First-principles data

KNiGa2(PO4)3·2H2O [No. 15] / r²SCAN+U / square root of the per-axis mean-square displacement (MSD) of K at 298 K 0.221 Å / square root of the per-axis mean-square displacement (MSD) of Ni at 298 K 0.086 Å / square root of the per-axis mean-square displacement (MSD) of Ga at 298 K 0.073 Å / square root of the per-axis mean-square displacement (MSD) of H at 298 K 0.172 Å / square root of the per-axis mean-square displacement (MSD) of P at 298 K 0.076 Å / square root of the per-axis mean-square displacement (MSD) of O at 298 K 0.104 Å